First-principles data

| crystal | system | theory | remark | dTS(Al–N) of the bond cleaved in the reaction [Å] | lower bound for the imaginary normal-mode frequency of the first-order saddle point [1/cm] | zero-point energy difference between the transition state and the separated reactants [eV] |
|---|---|---|---|---|---|---|
| bare TiN(100) | reaction AlH3(NMe3) → AlH3* + NMe3* (AlH3(NMe3) = trihydrido(trimethylamine)aluminium), 1.16 nm² cell | r2SCAN+rVV10 | its electronic state is in doubt; the saddle may be that of another motion | 3.69 | 53 | 0.00 |